Computed values

low-cristobalite SiO$_2$ (101) facet terminated by single silanols at 4.9/nm², surface O atom (bonded to H and Si, and to Mo of the adsorbate; donating an H bond to O; 0.1 Å below the adsorbate-free surface's top heavy atom) beside the adsorbed product of the step O-MoCl4* + MeOH → O-MoCl3(OMe)* + HCl (earlier: MoCl5 binds at O-H and loses Cl as HCl), θ = 0.61 nm⁻² / HSE06 ΔSCF on r2SCAN+rVV10 geometries (remark: its lab check passed, but had no case like this; the product may have lower forms) / core-level O 1s binding energy (from the vacuum level of the adsorbate-free surface, calibrated to one measured line): 539.06 eV / core-level O 1s binding-energy shift (relative to the substrate's own line): 1.11 eV